Calculated properties

At the r2SCAN level, TaRe$_4$C$_3$ (#187) shows a modulus of rigidity of 241 GPa and a Young's modulus of 599 GPa.
At the r2SCAN level, HfNb2C3 (P63/mmc) shows a modulus of rigidity of 198 GPa and a Young's modulus of 483 GPa.